Within r2SCAN, a neutral Rh-on-Ga antisite in hexagonal Mg₃RhPd₂Ga₃ (P6̄2m) (27-atom supercell) is found to have a near-Fermi-level density of states (DOS, window half-width ≈ 0.4 eV) of 0.409 states/eV per atom.
rhombohedral HfZr₂Fe₉ (R3̄m) was studied in PET-OMat-S (machine-learned potential), where its V/N equals 14 Å³/atom.
A substitutional Pb impurity at the Sn site (next to 4 Sn and 2 Te) in tetragonal Sn₃Te (P4/mmm) (1 of 24 replaced) was studied in PBEsol, where its substitutional energy equals 0.1 eV.
Within HSE06, the (112̄0) facet of rhombohedral CsAcS₂ (R3̄m) (6.6 Å thick) is found to have an EA of 1.7 eV.
A neutral Al vacancy defect (next to 3 P and 1 Sb) in monoclinic In₃Al₃P₅Sb (Cm) (36 atoms per supercell, pure elements as reference) was studied in r2SCAN, where its defect formation energy equals 3.6 eV.
A (010)-cut slab of InPd₄Sb₃ (~11 Å thick, indexed on the ordered crystal's axes, outermost Sb replaced by P) was studied in HSE06, where its work function Φ equals 5.0 eV.
Within PBEsol, cubic Ti₄Nb₄Mo₄CoCu₃ (P4̄3m) is found to have a magnetic moment per atom of 0.1 μB per atom.
Within PBEsol, a substitutional Hf impurity at the Nb site in monoclinic aluminum niobate (1 of 6 replaced) is found to have a net spin magnetization integrated over the cell of 1 μ_B and a highest spin moment of any atom of 0.381 μ_B.
Within HISS, orthorhombic Ga₄NP₂As (Pmm2) is found to have a theoretical maximum bandgap in the neighbourhood of the Fermi energy of 1.351 eV and a theoretical HOMO-LUMO gap of 1.351 eV.
HfCoNiGa (F-43m) was studied in PBEsol, where its near-Fermi-level density of states (DOS, window half-width ≈ 0.4 eV) equals 0.797 states/eV per atom, its spin polarisation near the Fermi level equals -1.54 % and its highest spin moment of any atom equals 0.086 μ_B.
Within PET-MAD-S 1.6 (machine-learned potential), orthorhombic TiSbTe (Immm) is found to have a lowest zone-center optical phonon frequency (negative if imaginary) of 75.47 cm-1.
Within r2SCAN, BaZnGa (P-6m2) is found to have a near-Fermi-level density of states (DOS, window half-width ≈ 0.4 eV) of 0.762 states/eV per atom.
A substitutional In impurity at the Mg site in orthorhombic Sr₄Mg₃ (Cmmm) (1 of 12 replaced) was studied in HSE06, where its near-Fermi-level density of states (DOS, window half-width ≈ 0.4 eV) equals 0.857 states/eV per atom.
Within r2SCAN, trigonal ordered Hf₀.₂₅Zr₀.₇₅Zn₂ (P3m1) is found to have a lattice parameter along the a axis of 5.214 Å and a unit cell dimension c of 8.349 Å.
P substituting for Si (site 2 of 5) in Sn2Si5 (C2/m) (1 in 30) was studied in PBEsol, where its substitutional energy equals 0.4 eV.
A substitutional Te impurity at the I site (next to 2 Ca and 1 Sr) in a sheet of Sr₂CaI₆ (1 of 18 replaced) was studied in PBEsol, where its EA equals 5.2 eV.
The (010) facet of monoclinic CaMnF₆ (C2/m) (5.7 Å thick) was studied in HSE06, where its surface energy σ equals 0.5 J/m².
V substituting for Ta (4-fold site) in Ta10Ge5Si (F222) (1 in 20) was studied in r2SCAN, where its near-Fermi-level density of states (DOS, window half-width ≈ 0.4 eV) equals 0.377 states/eV per atom.
Within HSE06, Ta substituting for Sr in tetragonal SrTiO3 (I4/mcm) (1 in 8) (remark: doubtful: differences from other cells or methods may come from unequal k-meshes, smearings or other settings) is found to have a highest spin moment of any atom of 0.280 μ_B.
Within MACE-MPA-0 (machine-learned potential), neutral interstitial Li in hexagonal lithium arsenide (Li₃As) (P6₃/mmc) (24-atom host supercell, As-rich regime) is found to have a defect formation energy of 1.1 eV.
Within r2SCAN, the (110) facet of orthorhombic Hf₃ZnO (Cmcm) (9.6 Å thick) is found to have a surface energy σ of 2.1 J/m².
Within r2SCAN, the (112̄0) facet of rhombohedral Mo₂GaC (R3m) (9.0 Å thick) is found to have a surface energy σ of 2.3 J/m².
A substitutional Bi impurity at the Ca site in scheelite-type calcium tungstate (Bi doping level: 12.5%) was studied in HSE06, where its theoretical maximum bandgap in the neighbourhood of the Fermi energy equals 4.432 eV, its theoretical HOMO-LUMO gap equals 0.000 eV, its net spin magnetization integrated over the cell equals 1 μ_B and its highest spin moment of any atom equals 0.180 μ_B.
The (110) facet of tetragonal MgSc₃Fe₂ (P4/mmm) (8.8 Å thick) was studied in PBEsol, where its surface energy σ equals 1.6 J/m².
Within r2SCAN+rVV10, a substitutional Al impurity at the Si site in tetragonal Mn₃Co₄Si (I4/mmm) (1 of 4 replaced) is found to have a near-Fermi-level density of states (DOS, window half-width ≈ 0.4 eV) of 0.577 states/eV per atom, a spin polarisation near the Fermi level of 68.11 %, a net spin magnetization integrated over the cell of 51 μ_B and a highest spin moment of any atom of 3.161 μ_B.
Within r2SCAN, Cu substituting for Zn (next to 2 Zn) in Sr3Zn3Ga (P-1) (1 in 12) is found to have a lattice parameter along the a axis of 4.662 Å, a lattice parameter b of 6.079 Å, a unit cell dimension c of 14.96 Å, an average nearest-neighbor distance at the 2-coordinate dopant site of 2.546 Å and a relative change in mean atomic volume of -0.704 %.
A substitutional Ni impurity at the Pt site in rhombohedral Sr₂PtPd₃ (R3̄m) (1 of 4 replaced) was studied in HSE06, where its near-Fermi-level density of states (DOS, window half-width ≈ 0.4 eV) equals 0.281 states/eV per atom.
Within rVV10, Se substituting for S (site 1 of 2) in SnS (P4/m) (1 in 16) is found to have a lattice parameter along the a axis of 10.85 Å, a unit cell dimension c of 3.944 Å, an average nearest-neighbor distance at the 3-coordinate dopant site of 2.864 Å and a relative change in mean atomic volume of 0.513 %.
Within r2SCAN, Cr substituting for Pt in A15 V3Pt (Pm-3n) (1 in 8) is found to have a lattice parameter along the a axis of 4.771 Å, an average nearest-neighbor distance at the 12-coordinate dopant site of 2.610 Å and a relative change in mean atomic volume of -0.816 %.
Within r2SCAN+SOC, the (001) facet of monoclinic CeRuSn (C2/m) (14.4 Å thick) (remark: doubtful: the average over energy may be far from the value at the Fermi level itself, and can even change the other way) is found to have a near-Fermi-level density of states (DOS, window half-width ≈ 0.2 eV) of 0.996 states/eV per atom.
A neutral Ge vacancy defect (next to 1 Ge and 3 Si) in orthorhombic ordered Si₀.₅Ge₀.₅ (Amm2) (32-atom supercell at +1.5% (101̄0) epitaxial strain) was studied in MN12-SX (remark: doubtful: the cell, or its vacuum, may be too small for this result), where its theoretical maximum bandgap in the neighbourhood of the Fermi energy equals 0.748 eV and its theoretical HOMO-LUMO gap equals 0.748 eV. As measured, Si0.5Ge0.5 (alloy, amorphous) has an optical gap of 1.43 eV (film, hydrogenated a-Si,Ge:H, about 50 at.% Ge, magnetron sputtered, Tauc plot).
The (101̄1) facet of trigonal MgBe₂P₂ (P3̄m1) (14.0 Å thick) was studied in HSEsol, where its valence band maximum below the vacuum level equals 4.6 eV.